Calculated properties

Zn2Mn3O8 (P63mc) was studied in HSE06 (remark: the magnetic order is undecided), where its net spin moment equals 0.69 μ_B/atom. Within r2SCAN+rVV10, ZrBi2 (Pnma, No. 62) is found to have a net spin moment of 0.00 μ_B/atom. Within r2SCAN, CsNi10Ge6 (P4/mmm, No. 123) is found to have a net spin moment of 0.00 μ_B/atom. Within r2SCAN, Ba7In4HfNb4O24 (R3m, No. 160) is found to have a net spin moment of 0.00 μ_B/atom. Sr2La5Th5O18I3 (Cmcm, No. 63) was studied in r2SCAN, where its net spin moment equals 0.00 μ_B/atom. Y10O9(O2)6 (C2/m, No. 12) was studied in r2SCAN+rVV10, where its net spin moment equals 0.00 μ_B/atom. Within r2SCAN, Ir2As3Te (P21, No. 4) is found to have a net spin moment of 0.00 μ_B/atom. Within r2SCAN+U, NiHfO3 (R-3, No. 148) is found to have a net spin moment of 0.00 μ_B/atom. Within r2SCAN, Cu7Si6O18 (R3, No. 146) (remark: the magnetic order is undecided) is found to have a net spin moment of 0.16 μ_B/atom. Hg3Zn3Se4S2 (I-42d, No. 122) was studied in r2SCAN, where its net spin moment equals 0.00 μ_B/atom. Within r2SCAN+rVV10, RbSc7Ta2B16O2 (R-3m, No. 166) is found to have a net spin moment of 0.00 μ_B/atom. Within r2SCAN, layered perovskite Sr2RuO4 (I4/mmm) (remark: the magnetic order is undecided) is found to have a net spin moment of 0.29 μ_B/atom. Within r2SCAN, LiFePt2 (P4/mmm, No. 123) is found to have a net spin moment of 1.02 μ_B/atom. Ni7Cu5 (P63, No. 173) was studied in r2SCAN (remark: the magnetic order is undecided), where its net spin moment equals 0.00 μ_B/atom. Within r2SCAN, FeHf29N40 (C2/m, No. 12) is found to have a net spin moment of 0.00 μ_B/atom. Within r2SCAN+rVV10, LiCdBi (F-43m) is found to have a net spin moment of 0.00 μ_B/atom.